Computed values

* AlN₃Zr₄(0001) slab [No. 194], Al termination above Zr: r2SCAN work function 4.02 eV
* AlCa₈Ga₂(100) slab [No. 12], Ca termination above Ca and Ga: r2SCAN work function 2.54 eV
* heazlewoodite (Ni₃S₂), (011̄2) slab, Ni termination above Ni and 2 S: r2SCAN work function 5.12 eV
* BaSnSb2 [I4/mcm], (110) surface, ending in half a plane of Ba over Sb: r2SCAN+rVV10 work function 2.47 eV
* B2 ScMg [Pm-3m], (111) surface, ending in Sc over Mg: r2SCAN work function 2.96 eV
* CoNb3S6 [P6322], (10-11) surface, ending in S over Nb, S, S, Nb, S and Co: r2SCAN work function 4.51 eV
* Ba₂LuO₄(101) slab [No. 139], O termination above Ba: r2SCAN work function 4.62 eV
* Al₂Cr(210) slab [No. 62], Al2Cr termination above Al2Cr: r2SCAN work function 4.30 eV
* Ca₂Si₃Zn(010) slab [No. 69], 1.5 Ca (out of 2 Ca) termination above ZnSi₃: r2SCAN work function 3.15 eV
* CaRu2Ge2 [I4/mmm], (001) surface, ending in Ge over 2 Ru: r2SCAN work function 4.73 eV
* Fe₂Zn₂₀Zr(111) slab [No. 227], Zr termination above 3 Zn: r2SCAN work function 4.02 eV
* LaPdAl2 [Cmcm], (100) surface, ending in LaPdAl2 over LaPdAl2: r2SCAN work function 4.00 eV